hcp Dy (space group P63/mmc); DFT-PBE (remark: 4f moments left out); spin moment of Dy 0.00 μB; vs expt.: ordered moment = 9.5 μB (hexagonal, for Dy, neutron diffraction)